{"compound": "ZrSe2I2", "system": "Hf substituting for Zr in a sheet, 16.7% Hf", "method": "HSE12s", "calculated widest DOS gap near the Fermi level E_F [eV]": 2.149, "calculated HOMO-LUMO gap [eV]": 2.149}
{"compound": "KCrO2", "space_group": "C2/m", "system": "Sn substituting for Cr, 1 in 8", "method": "LDA+U", "calculated widest DOS gap near the Fermi level E_F [eV]": 2.519, "calculated HOMO-LUMO gap [eV]": 0.064}